Calculated properties

Sn2C3Si3 (Cm) by r2SCAN → volume 15.3 A^3/atom
orthorhombic Cd₂Hg₃Se₂Te₃ (Imm2, No. 44), ε_biax = +1.5% in the (001) plane by PBEsol → volume 32.3 A^3/atom
CuBiTe2 (R3m) by PET-MAD-S 1.6 (machine-learned potential) → volume 33.1 A^3/atom
Mo₂GaC MAX phase, ε_biax = -2.4% in the (112̄0) plane by PET-OMat-S (machine-learned potential) → volume 13.1 A^3/atom